The (001) surface of Mo2C (Pbcn) (5.2 Å film) was studied in DFT (PBEsol), where its surface energy equals 3.55 J/m².
cuprite-type silver oxide(111) (8.1 Å slab) was studied in BLYP (remark: doubtful: it includes the strain energy of another functional's geometry), where its surface energy equals 0.35 J/m².
The (010) surface of FeNiB2 (P21/m) (6.0 Å film) was studied in PET-OMat-S (machine-learned potential), where its surface energy equals 2.81 J/m².
ScCdInO₄(112̄0) (No. 160) (8.5 Å slab) was studied in DFT (r2SCAN), where its surface energy equals 1.13 J/m².
The (100) surface of SnSiO4 (Pmn21) (7.4 Å film) was studied in CHGNet 0.3.0 (machine-learned potential), where its surface energy equals 0.96 J/m².
The (11-20) surface of GaAlNP (R3m) (7.0 Å film) was studied in DFT (PBE), where its surface energy equals 0.35 J/m².
Measurements on Ag (Fm-3m) find a mean surface energy of 1.1 J/m² (at the melting point). Within DFT (LDA), silver(110) (8.5 Å slab) is found to have a surface energy of 1.38 J/m².
Within DFT (PBEsol), the (001) surface of OsGa3 (P42/mnm) (10.1 Å film) is found to have a surface energy of 2.12 J/m².
The (111) surface of Cs2TeCl6 (Fm-3m) (11.6 Å film) was studied in PET-MAD-S 1.6 (machine-learned potential), where its surface energy equals 0.09 J/m².
AlB2-type titanium diboride(112̄0) (9.1 Å slab) was studied in DFT (PBEsol), where its surface energy equals 4.43 J/m².
The (001) surface of RuAl (P213) (4.8 Å film) was studied in DFT (PBEsol) (remark: doubtful: it includes the strain energy of another functional's geometry), where its surface energy equals 2.17 J/m².
Within AM05, Zn₃SO₂(110) (No. 36) (15.3 Å slab) (remark: doubtful: it includes the strain energy of another functional's geometry) is found to have a surface energy of 0.71 J/m².